First-principles data

Q: What does TPSS give for HgCsBr3 [#221]?
A: The density of states N(E) averaged over approximately E_F ± 0.2 eV is 0.169 states/eV per atom.

Task: estimate the PET-OMat-S (machine-learned potential) result for CrVZrN3 [P3m1].
Answer: stiffness matrix element C44 142.0 GPa, ν_VRH 0.274, polycrystalline longitudinal elastic wave velocity v_l 7.615 km s⁻¹, S-wave velocity of the polycrystalline material 4.248 km s⁻¹ and Debye temperature Θ_D from the average sound velocity 656.7 K

Task: estimate the HSE06 result for FeZnRbCsH6 [#156].
Answer: calculated energy band gap 3.78 eV

Q: What does PBEsol+DMFT give for PtCr2WC [#123]?
A: The largest persistent d-electron local moment in the paramagnet is 0.970 μB, the maximum instantaneous local moment of a d shell is 2.248 μB and the quasi-particle mass in units of the bare band mass is 1.899.